DFT results

Within HSE06 hybrid DFT, LaRh3B2 (No. 191) (cell and coordinates from the r²SCAN meta-GGA) is found to have an a-axis ρ₀λ figure of merit in the constant-mean-free-path approximation of 23.0 ×10⁻¹⁶ Ω m², a product of bulk resistivity and electron mean free path for current along c, with constant mean free path of 5.38 ×10⁻¹⁶ Ω m² and a ρλ (constant λ, from direction-averaged σ) of 11.0 ×10⁻¹⁶ Ω m². Within HSE06-D3(BJ)//r2SCAN+rVV10, the etch reaction 1/2 Cu2O(s) + Hacnac(g) → Cu(acnac)(g) + 0.5 H2O(g) (acnac = 4-iminopent-2-en-2-olate) of solid Cu2O (Pn-3m) (remark: only r2SCAN+rVV10 has a lab check's verdict) is found to have an overall reaction energy per removed atom of 1.80 eV.